{"formula": "(110) AlCuFeTi surface", "sg": "F-43m", "case": "8.3 Å film", "xc": "PET-OMat-S (machine-learned potential)", "surface formation energy [J/m2]": 1.80}
{"formula": "(010) Sn₂Se₃ surface", "sg": "Pnma", "case": "6.0 Å film", "xc": "PBEsol", "surface formation energy [J/m2]": 0.44}
{"formula": "(100) Co₂La₃Si₂N₃ surface", "sg": "I4/mmm", "case": "5.7 Å film", "xc": "HSE06", "remark": "doubtful: it includes the strain energy of another functional's geometry", "surface formation energy [J/m2]": 1.87}
{"formula": "(010) In₃Cu surface", "sg": "P2₁/m", "case": "15.8 Å film", "xc": "PET-MAD-S 1.6 (machine-learned potential)", "remark": "doubtful", "surface formation energy [J/m2]": 0.62}
{"formula": "(010) Bi₂Sr₂O₂Te₃ surface", "sg": "C2/m", "case": "8.5 Å film", "xc": "r²SCAN+D4", "surface formation energy [J/m2]": 0.57}
{"formula": "SrFe2NAs", "sg": "Cmcm", "case": "(100) surface, 3.9 Å film", "xc": "PBEsol", "surface formation energy [J/m2]": 1.40}
{"formula": "(100) K₅H₄F surface", "sg": "Immm", "case": "3.9 Å film", "xc": "r2SCAN", "surface formation energy [J/m2]": 0.32}
{"formula": "(100) FeCaC surface", "sg": "P4/nmm", "case": "12.0 Å film", "xc": "optB86b-vdW", "remark": "doubtful: it includes the strain energy of another functional's geometry", "surface formation energy [J/m2]": 1.68}
{"formula": "(11-20) Ga₂ZnAu₂La surface", "sg": "P-3m1", "case": "8.8 Å film", "xc": "r2SCAN", "surface formation energy [J/m2]": 1.01}
{"formula": "(100) ordered Cd₀.₈Zn₀.₂S₀.₈Te₀.₂ surface", "sg": "I-4m2", "case": "8.3 Å film", "xc": "PET-OMat-S (machine-learned potential)", "surface formation energy [J/m2]": 0.27}
{"formula": "(001) Cu₂AuPd₂ surface", "sg": "C2/m", "case": "8.6 Å film", "xc": "EAM (force field)", "surface formation energy [J/m2]": 1.79}
{"formula": "(100) PtRh₃ surface", "sg": "I4/mmm", "case": "5.7 Å film", "xc": "PET-MAD-S 1.6 (machine-learned potential)", "surface formation energy [J/m2]": 2.51}
{"formula": "CdHg2S3", "sg": "I-4m2", "case": "(100) surface, 4.1 Å film", "xc": "r2SCAN", "surface formation energy [J/m2]": 0.26}
{"formula": "IrNi", "sg": "I41/amd", "case": "(100) surface, 3.6 Å film", "xc": "r2SCAN", "surface formation energy [J/m2]": 2.71}
{"formula": "(110) Bi₂Ni surface", "sg": "Pa-3", "case": "9.2 Å film", "xc": "r²SCAN+rVV10", "remark": "doubtful: it includes the strain energy of another functional's geometry", "surface formation energy [J/m2]": 0.74}
{"formula": "Pd5Ni", "sg": "R32", "case": "(10-10) surface, 4.0 Å film", "xc": "vdW-DF2", "remark": "doubtful: it includes the strain energy of another functional's geometry", "surface formation energy [J/m2]": 1.21}
{"formula": "(010) HfCu₂Tl₂Se₄ surface", "sg": "C2/m", "case": "5.8 Å film", "xc": "r²SCAN+rVV10+SOC", "remark": "doubtful: it includes the strain energy of another functional's geometry", "surface formation energy [J/m2]": 0.60}
{"formula": "CoPtNi2Al4", "sg": "P4mm", "case": "(110) surface, 10.2 Å film", "xc": "PBEsol", "surface formation energy [J/m2]": 1.77}
{"formula": "Rh2ZnGe", "sg": "Fm-3m", "case": "(110) surface, 6.3 Å film", "xc": "r²SCAN+D3(BJ)-ATM", "surface formation energy [J/m2]": 1.55}
{"formula": "(100) Cu₂Ge₃O₈ surface", "sg": "C2/m", "case": "9.6 Å film", "xc": "r²SCAN+D3(BJ)-ATM", "remark": "not the ground state", "surface formation energy [J/m2]": 0.79}
{"formula": "(11-20) Sn₂Ni₄YLa surface", "sg": "P-6m2", "case": "6.5 Å film", "xc": "HSE06", "remark": "doubtful: it includes the strain energy of another functional's geometry", "surface formation energy [J/m2]": 1.38}
{"formula": "(010) AuScBaS₃ surface", "sg": "P2₁/m", "case": "3.9 Å film", "xc": "PBEsol", "surface formation energy [J/m2]": 0.45}
{"formula": "(001) Ga₃La surface", "sg": "C2/m", "case": "20.8 Å film", "xc": "r2SCAN", "surface formation energy [J/m2]": 1.01}
{"formula": "(111) PtMn₃ surface", "sg": "Pm-3m", "case": "4.1 Å film", "xc": "r2SCAN", "remark": "doubtful: it includes the strain energy of another functional's geometry", "surface formation energy [J/m2]": 2.70}
{"formula": "(110) Al₂CoTa surface", "sg": "P4/mmm", "case": "8.0 Å film", "xc": "HSE06", "remark": "doubtful: it includes the strain energy of another functional's geometry", "surface formation energy [J/m2]": 1.72}
{"formula": "(100) Au₃Hf₂ surface", "sg": "P4/nmm", "case": "7.0 Å film", "xc": "HSE06", "remark": "doubtful: it includes the strain energy of another functional's geometry", "surface formation energy [J/m2]": 2.03}
{"formula": "(110) AgBO₂ surface", "sg": "I-42d", "case": "14.8 Å film", "xc": "r2SCAN", "surface formation energy [J/m2]": 0.38}
{"formula": "W", "sg": "Pm-3n", "case": "(110) surface, 11.6 Å film", "xc": "MACE-MPA-0 (machine-learned potential)", "surface formation energy [J/m2]": 3.42, "observed": "W (Im-3m): mean surface energy 2.9 J/m² (crystal-vapour)"}
{"formula": "Ta2CN", "sg": "P3m1", "case": "(11-20) surface, 8.1 Å film", "xc": "PET-MAD-S 1.6 (machine-learned potential)", "surface formation energy [J/m2]": 1.88}
{"formula": "(110) Ag₅ScY₄ surface", "sg": "P4/mmm", "case": "9.9 Å film", "xc": "HSEsol", "remark": "doubtful: it includes the strain energy of another functional's geometry", "surface formation energy [J/m2]": 1.18}
{"formula": "(10-11) Pd₄W surface", "sg": "R-3m", "case": "7.1 Å film", "xc": "HSE12s", "remark": "doubtful: it includes the strain energy of another functional's geometry", "surface formation energy [J/m2]": 1.85}
{"formula": "HfVAu4", "sg": "P4/mmm", "case": "(110) surface, 9.8 Å film", "xc": "HSE06", "remark": "doubtful: it includes the strain energy of another functional's geometry", "surface formation energy [J/m2]": 1.19}